DFT results

crystal; symmetry; case; lab value; theory; calculated Eg [eV]
ZnO; #194; -; ZnO (P63mc): band gap 3.2 eV (300 K); HSE06@PBE; 2.39
B2 CoFe; Pm-3m; -; CoFe (phase not stated): band gap 0 eV (metallic, no gap); revTPSS; 0.00
Mg₃Sb₂; #164; -; band gap 0.82 eV (0 K); WC; 0.17
Sr₂ZrTiO₆; #225; -2% biaxial strain in the (111) plane; -; DFT (PBEsol); 2.40